{"formula": "CsAuAgCl3", "sg": "#40", "xc": "r2SCAN", "electron effective mass [m_0]": 0.95}
{"formula": "Bi2Sb4Se6Te3", "case": "ultrathin sheet", "xc": "GLLB-SC", "electron effective mass [m_0]": 0.12}
{"formula": "HfPtS4", "sg": "#10", "case": "under uniaxial strain of -1.5% in the [001] direction", "xc": "revTPSS", "electron effective mass [m_0]": 0.43}
{"formula": "BaAl2ZrO6", "sg": "#123", "xc": "PBE", "electron effective mass [m_0]": 0.61}
{"formula": "ZrGeO4", "sg": "I41/a", "case": "+1.5% uniaxial strain along [001]", "xc": "GLLB-SC", "electron effective mass [m_0]": 0.85}
{"formula": "WMo3Se2Te6", "sg": "Cm", "case": "-0.5% uniaxial strain along [010]", "xc": "rev-vdW-DF2", "remark": "doubtful", "electron effective mass [m_0]": 0.53}
{"formula": "titania-B", "experimental value": "TiO2 (anatase, I41/amd): electron mass = 1 m_e (approximate)", "xc": "r2SCAN", "electron effective mass [m_0]": 2.11}
{"formula": "ordered CdS0.5Se0.5", "sg": "#156", "case": "under biaxial strain of +0.8% in the (10-10) plane", "xc": "LDA", "remark": "doubtful: the gap is so narrow that the bands may be inverted", "electron effective mass [m_0]": 0.05}
{"formula": "ordered Ge0.75Si0.25O2", "sg": "#12", "xc": "PBE+D3(BJ)", "electron effective mass [m_0]": 0.28}
{"formula": "CdIn2Se4", "sg": "Aem2", "case": "on the lattice of ZnIn2Se4", "experimental value": "unstrained CdIn2Se4 (phase not stated): electron mass = 0.15 m_e", "xc": "PBEsol", "electron effective mass [m_0]": 0.08}
{"formula": "ScSbSeTe2", "sg": "#11", "case": "(001) biaxial strain, ε∥ = -4.5%, ε⊥ = 0", "xc": "PBEsol", "electron effective mass [m_0]": 0.63}
{"formula": "ordered Na0.5Li0.5S", "sg": "#194", "case": "under uniaxial strain of +1.6% in the [1-100] direction", "xc": "PBEsol", "electron effective mass [m_0]": 0.37}
{"formula": "ordered Sc0.75Al0.25N", "sg": "#215", "xc": "LDA", "electron effective mass [m_0]": 0.50}
{"formula": "CdSnO2", "sg": "#129", "case": "under an applied pressure of 0.5 GPa", "xc": "rVV10", "electron effective mass [m_0]": 0.58}
{"formula": "Sr2PbTiO6", "sg": "#123", "xc": "LDA", "electron effective mass [m_0]": 0.22}
{"formula": "ordered Cd0.5Mg0.5Te", "sg": "#156", "case": "under biaxial strain of +0.8% in the (0001) plane", "xc": "PBE+D3(BJ)", "electron effective mass [m_0]": 0.12}